DFT results

r²SCAN run on In4GaAlN6 in R3, Pb substituting for In (site 2 of 2), 1 in 8 finished: ΔE_sub = 2.01 eV